Crystal	Symmetry	Case	Functional	Density of states N(E) averaged over approximately E_F ± 0.4 eV [states/eV per atom]
AlB2-type ScB2	P6/mmm	Mg(Sc) defect, site fraction 1/8	DFT-HSE06	0.213